DFT results

| Crystal | Symmetry | Case | Theory | Remark | Result |
|---|---|---|---|---|---|
| LuTiSi | P4/nmm | neutral titanium-site vacancy, 24-atom supercell, referenced to the pure elements | r2SCAN+D3(BJ) | doubtful: it includes the strain energy of another functional's geometry | formation energy 2.86 eV |
| RuNi(110) surface | P4/mmm | film thickness 9.2 Å | PW91 | doubtful: it includes the strain energy of another functional's geometry | surface energy γ 2.48 J m-2 |
| WMoS3Se | P3m1 | iron-on-molybdenum substitution, substituted fraction x = 1/4 | PBE0 | doubtful | computed max. energy gap near E_F 0.761 eV |
| Al3In | R-3m | -1.5% biaxial strain in the (111) plane | PBE | - | unit-cell edge length a 5.923 Å; c 7.593 Å |
| aragonite-type strontium carbonate(001) surface | - | film thickness 12.8 Å | PBE | - | VBM depth below vacuum 4.49 eV |
| alpha-cesium chloride(110) surface | Pm-3m | film thickness 11.5 Å | PBEsol | - | surface energy γ 0.17 J m-2 |
| AsSbSeTe2 | R3m | 2D form, layer count 3 | HSE06@PBE | doubtful | E_vac − E_CBM 4.15 eV |
| CSi2 | P3m1 | neutral carbon-site vacancy (site 2 of 2), silicon-rich, 24 atoms/cell | r²SCAN | doubtful: it includes the strain energy of another functional's geometry | formation energy 3.87 eV |